{"compound": "β-silicon nitride", "system": "Ir_Si defect, charge -2, spin 1/2, about C1 symmetry, nucleus: Si with 4 N at 1.64 to 1.76 Å, 3.12 Å from the atom with the most spin", "method": "HSE06", "remark": "the ground state is unsure", "net spin on the atom (in its Voronoi cell) [electrons]": 0.010, "net s spin on the atom (in its PAW sphere) [electrons]": -0.001, "net p spin on the atom (in its PAW sphere) [electrons]": 0.002, "net d spin on the atom (in its PAW sphere) [electrons]": 0.005}
{"compound": "silicon-rich amorphous SiN:H network in which H makes up 13% of the atoms (Si₅₂N₅₆H₁₆ cell)", "system": "reaction Si-H + HCl → Si-Cl + H2 of one molecule with one Si-H bond, at one 1.48 Å Si–H bond selected for a low transition-state energy, attacked Si coordinated by 1 H and 3 N, leaving H by 1 Si", "method": "r2SCAN+rVV10", "remark": "barely checked against measurements; the glass is a bond-switching model; probably about 0.2 eV too low, to judge by coupled cluster on molecules", "transition-state energy (relative to the free gas and the empty glass) [eV]": 0.75, "activation barrier (from the molecule's lowest state beside the bond) [eV]": 1.13}
{"compound": "the reaction CH3CCHNCH3* → CH3NCHCCH2* + H* on Al/Cu-terminated θ-CuAl2(101)", "method": "rev-vdW-DF2", "remark": "this method missed its lab check; the surface itself rearranges", "activation barrier from the adsorbed reactant [eV]": 1.34}
{"compound": "hafnium nitride (HfN)", "space_group": "Fm3̄m, #225", "system": "free-standing 0.6 nm diameter [110] nanowire, 8-atom Hf₄N₄ repeat unit", "method": "RPBE on rescaled r2SCAN geometries", "remark": "not checked against measurements", "excess energy over the bulk crystal (0 K) [eV/atom]": 1.036, "excess energy per nominal surface area (0 K) [J/m²]": 2.15}
{"compound": "β-ZrF4(100)", "system": "ligand transfer F* + CH3COOH → CH3COO* + HF, which hands CH3COO to a top Zr atom (originally bonded to 6 F), 1.54 nm² cell", "method": "HSE06-D3(BJ)//r2SCAN+rVV10", "remark": "r2SCAN+rVV10 missed its lab check on barriers; a lower path may exist", "activation barrier (from the adsorbed state) [eV]": 1.29, "transition-state energy (relative to the separated reactants) [eV]": -0.33, "reverse barrier (from the adsorbed products) [eV]": 0.21}
{"compound": "gas-phase dissociation Zr(SiH3)(NMe2)3⁺ → Zr(SiH3)(NMe2)2⁺ + NMe2", "method": "ωB97M-V//ωB97X-D3(BJ)", "remark": "not checked against measurements", "dissociation energy at 0 K [eV]": 2.54}
{"compound": "4H-SiC", "space_group": "P63mc", "system": "B on C's site next to Cl on C's site, in its lowest form at each charge", "method": "HSE06", "remark": "not checked against measurements", "transition level above the valence band top at a hydrostatic volume change of -1.5% (+2/+1) [eV]": 2.135, "transition level above the valence band top at a hydrostatic volume change of +1.5% (+2/+1) [eV]": 2.097, "transition level above the valence band top at -2% biaxial strain in the (001) plane (+2/+1) [eV]": 2.028, "transition level above the valence band top at +2% biaxial strain in the (001) plane (+2/+1) [eV]": 2.016, "transition level above the valence band top at -1% strain under uniaxial stress along [100] in the most favourable orientation (+2/+1) [eV]": 2.047, "transition level above the valence band top at +1% strain under uniaxial stress along [100] in the most favourable orientation (+2/+1) [eV]": 2.078}
{"compound": "W", "space_group": "Im-3m", "system": "Sc on W's site", "method": "optB86b-vdW on r2SCAN geometries", "remark": "not checked against measurements", "solution energy (against bulk Sc) [eV]": -0.03}
{"compound": "titanium aluminide (TiAl)", "space_group": "P4/mmm, #123", "system": "CuAu-type (L1_0), balanced biaxial tension within (001), zero stress normal to the plane", "method": "r²SCAN", "remark": "run without spin, though a magnetic state lies lower at the highest stress; past the first instability in r2SCAN", "stiffness of the softest long-wavelength acoustic wave (at 8% biaxial strain) [GPa]": 10.3}
{"compound": "Me-amd adsorbed on Al-terminated Ni2Al3(10-11)", "system": "Me-amd: N,N'-dimethylacetamidinate", "method": "rev-vdW-DF2", "shortest bond from adsorbate N to surface Al [Å]": 1.95, "longest C-N bond length within the adsorbate [Å]": 1.47, "C-C bond length within the adsorbate [Å]": 1.51}
{"compound": "amorphous phase of In-Ga-Zn-O with 1:4:1 cation stoichiometry", "system": "Zn atom (bonded to 4 O; to 5 O without the defect; 2.26 Å from the defect) at an O vacancy holding one H (charge +1; as H on metal; the missing O was bonded to 2 Ga and 1 Zn; nearest metals Ga at 1.9 Å, Ga at 1.9 Å, Zn at 2.3 Å, Zn at 3.6 Å and Zn at 3.7 Å)", "method": "HSE06 on r2SCAN geometries", "remark": "such values missed their lab check; a learned potential made the glass", "quadrupole coupling C_Q of ⁶⁷Zn [MHz]": 23.7}
{"compound": "hydroxylated monoclinic HfO2(-111), with 2.3 terminal OH and 2.3 bridging OH per nm²", "system": "surface O atom (bonded to H and Hf, and to Ru of the adsorbate; 0.1 Å above the adsorbate-free surface's top heavy atom) beside the adsorbed product of the step Ru(dmbd)(CO)3 → Ru(dmbd)(CO)2* + CO (dmbd = 2,3-dimethylbutadiene), coverage 0.76 per nm²", "method": "r2SCAN+rVV10", "remark": "the product may have lower forms", "bond length O-H [Å]": 0.96, "bond length O-Hf [Å]": 2.10, "bond length O-Ru (to the adsorbate) [Å]": 2.23}
{"compound": "a single Au adatom at an A step (with a square microfacet) of Pt(111)", "method": "transition-state theory on RPBE with PBEsol's prefactor", "remark": "the same calculation in r2SCAN+rVV10 missed its lab check on barriers; only a scale, as the barrier is under 3 kT", "rate per path of hopping on the terrace (400 °C) [s⁻¹]": 1.1e+11}
{"compound": "amorphous-phase In₂O₃", "system": "one H2 molecule, most stable location in one simulation box, center-to-nearest-atom distance in undisturbed glass: 2.08 Å, shortest contact: H···O 1.89 Å", "method": "r2SCAN+rVV10", "remark": "not checked against measurements; a learned potential made the glass; for the intact gas, which may also react with the glass", "solution energy (from the free gas, negative if bound) [eV]": 0.36, "zero-point correction to the solution energy [eV]": 0.17}
{"compound": "zirconium (Zr)", "space_group": "P6₃/mmc, #194", "system": "Mo on Zr's site at the I2 stacking fault on (0001)", "method": "r²SCAN", "remark": "not checked against measurements; a lower structure may be missing", "segregation energy (on the site nearest the fault plane, negative if bound) [eV]": -0.117, "segregation energy (on the lowest site near the fault, negative if bound) [eV]": -0.173}
{"compound": "fluorine-on-oxygen substitutional defect in amorphous indium-gallium-zinc oxide (In:Ga:Zn molar ratio of 1:2:1)", "system": "E_F = E_C, μ = ½E(F₂) and ½E(O₂), site with original d(O–Ga) = 1.84 Å, d(O–Zn) = 1.92 Å, d(O–In) = 2.10 Å", "method": "HSE06 (relaxed in HSE06)", "remark": "a learned potential made the glass; not checked against measurements; one site in one model; includes a lasting rearrangement of the glass", "formation energy (charge +1) [eV]": -0.80}
{"compound": "(2×1)-reconstructed Si(100) surface with each dimer capped by one NH₂ and one H and all NH₂ on the same side of the row", "system": "band of the symmetric N-H stretch of NH2 bonded to Hf and Si (one mode per cell) at the reacting site after the step N-H* + Hf(NEtMe)4 → N-Hf(NEtMe)3* + HNEtMe, A_cell = 1.2 nm²", "method": "rev-vdW-DF2", "remark": "the product may have lower forms", "mean length of the stretching bonds [Å]": 1.031}
{"compound": "clean Si₀.₅Ge₀.₅(100)-p(2×2) with asymmetric dimers after uptake of 9.8 O/nm²", "system": "reaction H2O(g) → O(surface) + H2(g), A = 1.23 nm² per surface cell", "method": "RPBE//r2SCAN+rVV10", "remark": "r2SCAN+rVV10 missed its lab check on metals; a rebuilt layer, which a real surface needn't reach; one random arrangement of the alloy", "mean reaction energy (from zero up to this coverage) [eV]": -1.19}
{"compound": "SiH3Cl adsorbed on Si-terminated NiSi2(111) precovered with 7.8 CO per nm²", "system": "1.15 nm² cell", "method": "RPBE//rev-vdW-DF2", "remark": "the same calculation in rev-vdW-DF2 missed its lab check on clean surfaces; the surface itself rearranges; the layer rearranges into a lower form than its reference; an adsorbed state may be short-lived; the layer has a lower arrangement that the search missed; the layer is metastable", "adsorption energy (negative if bound) [eV]": 0.23, "change in adsorption energy from the clean surface (positive if weaker) [eV]": 0.08}
{"compound": "MoF₅ on CH₃-covered, Si-terminated Mo₃Si(110) (CH₃ coverage 5.9 nm⁻²)", "system": "lateral cell area: 1.35 nm²", "method": "r2SCAN+rVV10//rev-vdW-DF2", "remark": "the same calculation in rev-vdW-DF2 missed its lab check on clean surfaces; the layer rearranges into a higher form than its reference, and a lower one may exist", "adsorption energy (negative if bound) [eV]": -2.52}
{"compound": "carbon (C)", "space_group": "Fd3̄m, #227", "system": "nearest-neighbor Sn_C–Cᵢ pair, charge +1, Cs symmetry, further mode above the host's phonon bands: the 2nd highest of 4 calculated, largest on a C with 4 C as neighbours", "method": "r²SCAN", "remark": "the defect has a further local mode, which wasn't calculated", "harmonic wavenumber [cm-1]": 1446}
{"compound": "a-InGaZnO₄ (cooling rate 3 K/ps)", "system": "O atom (bonded to 1 In and 2 Ga; to 1 In, 2 Ga and 1 Zn without the defect; 2.75 Å from the defect) at interstitial H (charge +1; as a hydroxyl; nearest metals Ga at 2.3 Å, Ga at 2.6 Å, In at 2.8 Å, Zn at 2.9 Å and In at 3.0 Å)", "method": "r²SCAN", "remark": "not checked against measurements; a learned potential made the glass; includes a lasting rearrangement of the glass; without the cell's charged background, about 0.2 eV higher per unit of positive charge; with the core hole its sign may differ", "initial-state O 1s binding-energy shift (relative to its element's mean in the defect-free film) [eV]": 0.06, "initial-state O 1s binding-energy shift (relative to the same atom without the defect) [eV]": 0.08}
{"compound": "germanium (Ge)", "system": "nearest-neighbor N_Ge–Oᵢ pair, at the measured lattice, charge 0, spin 1/2, about C1 symmetry, nucleus: Ge with 4 Ge at 2.45 Å, 4.03 Å from the atom with the most spin, the lower in isotropic coupling's size of 2 such", "method": "HSE06", "remark": "rough, as it's sensitive to the k-mesh; the isotropic part lacks core polarization", "principal ⁷³Ge hyperfine value (smallest in size) [MHz]": -9.87, "principal ⁷³Ge hyperfine value (middle in size) [MHz]": -10.3, "principal ⁷³Ge hyperfine value (largest in size) [MHz]": -16.4}
{"compound": "dissociation of adsorbed TaCl into adsorbed Ta and Cl on Al-terminated Al₃Ta(110) precovered with 17.2 Al per nm²", "system": "lateral cell area: 1.4 nm²", "method": "harmonic transition-state theory on RPBE//rev-vdW-DF2", "remark": "the surface itself rearranges; a lower path, on which other bonds change too, may exist", "log10 of the forward rate constant in s⁻¹ (200 °C)": -2.7, "log10 of the forward rate constant in s⁻¹ (300 °C)": 0.0, "log10 of the forward rate constant in s⁻¹ (400 °C)": 1.8}